DFT results

## Be2HgZnTe4 (P3m1)
DFT-r2SCAN results
energy of formation: -0.3 eV per atom